Computed values

Task: estimate the PBEsol result for ordered Sc0.5In0.5N [Pmn2_1, No. 31] ((2+2) SL).
Answer: low-frequency dielectric constant 12.4

Task: estimate the r2SCAN result for BeCu2SiSe4 [Amm2, No. 38].
Answer: formation energy -0.44 eV/atom

Task: estimate the SevenNet-0 (machine-learned potential) result for Hf3Ru2Ir [P4/mmm, No. 123].
Answer: GH 18.71 GPa, E_VRH 54.44 GPa, elastic modulus C11 212.4 GPa, elastic modulus C12 198.3 GPa, elastic modulus C13 193.6 GPa and elastic modulus C33 207.2 GPa

Q: What does r2SCAN give for AgGaSeS [P-4m2, No. 115] ((2+2) SL)?
A: The formation energy is -0.56 eV/atom.

Task: estimate the PET-OMat-S (machine-learned potential) result for D023 TiAl3 [I4/mmm].
Answer: formation energy -0.39 eV/atom
In experiments on TiAl3 (γ, I4/mmm), the formation enthalpy is -142.3 kJ/mol.

Q: What does GW (G0W0 from PBEsol) give for Co [Fm-3m, No. 225]?
A: The calculated Eg is 0.00 eV.
When Co (Fm-3m) is measured, the band gap is 0 eV (A1, metallic, no gap).

Q: What does PBEsol give for Ta2Ni3 [P4/nmm, No. 129]?
A: The formation energy is -0.31 eV/atom.

Task: estimate the PBEsol result for SrLi2O2 [I4_1/amd, No. 141].
Answer: formation energy -2.08 eV/atom